Formula  Symmetry  System  Functional  Remark  Result
(001) LaB2C2 surface  P4/mbm  -  r2SCAN  on (001), C next to La, H to C  energy of dissociatively adsorbed CH4 with adjacent fragments, using the r²SCAN functional 0.78 eV
BaMg5Nb5O17(PO4)  P1  no spin  r²SCANh  -  volume per atom 13.2 A^3/atom
CsCu15Sn16  P-3m1  -  r²SCAN+rVV10  -  mean specific surface energy of the Wulff polyhedron 0.69 J m-2; Wulff area fraction of the main facet family 51 %; ECS flatness 1.94; crystal elongation from the Wulff construction 1; sphericity of the equilibrium crystal shape 0.82; formation energy of a 5 nm nanoparticle 0.108 eV/atom
Nd8TaO4(AsO4)7  P1  -  HSE06  4f levels left out  theoretical band gap 6.12 eV